Computed values

We ran r2SCAN+rVV10 on O2/GaSb(110), clean surface (coverage 0.63 per nm², intact) (remark: a bond of the surface opens) and found that its surface preparation energy (distortion to the adsorption geometry) is 2.20 eV, its adsorbate distortion energy is 2.13 eV, its interaction energy of the deformed adsorbate and surface is -5.78 eV, its nonlocal dispersion component of E_ads is -0.13 eV, its ΔZPE_ads is 0.02 eV and its highest harmonic vibrational frequency of the adsorbate is 684 1/cm.
When Mo(CH2CHCH2)Cp(CO)2 adsorbed on Mo(321) precovered with 1.8 (Cp) per nm² (1.67 nm² cell) is calculated with rev-vdW-DF2 (remark: an adsorbate's ring lies on the surface, and has nearly left its metal; it may split as it lands), the shortest adsorbate-surface Mo-Mo bond length is 2.59 angstrom, the shortest C-Mo distance (adsorbate C, surface Mo) is 2.10 angstrom, the shortest H-Mo distance (adsorbate H, surface Mo) is 1.92 angstrom, the shortest O-Mo distance (adsorbate O, surface Mo) is 2.12 angstrom, the length of the longest C-H bond within the adsorbed species is 1.23 angstrom and the length of the longest Mo-C bond within the adsorbed species is 2.53 angstrom.